Computed values

Crystal & Space group & System & Method & Result \\
\hline
monoclinic Y$_{2}$Zn$_{5}$Si & #11 & Al substituting for Zn (3-fold site), 1 in every 20 substituted & r²SCAN+SOC & DOS within ~0.4 eV of E$_{F}$ 0.308 states/eV per atom \\
URuB4 & Cmmm & - & r2SCAN & lattice parameter a 7.290 Å; b 9.367 Å; cell length c 3.516 Å; ρ$_{calc}$ 10.58 g/cm³; mean NN distance 1.972 Å; minimum atomic pair distance r$_{min}$ 1.733 Å \\
La5Co2Sn & Fmmm & - & PBEsol & DOS within ~0.4 eV of E$_{F}$ 1.013 states/eV per atom \\
NiAu2Sb6 & P-31m & neutral Sb interstitial, 27-atom cell & HSE06 & DOS within ~0.4 eV of E$_{F}$ 0.422 states/eV per atom \\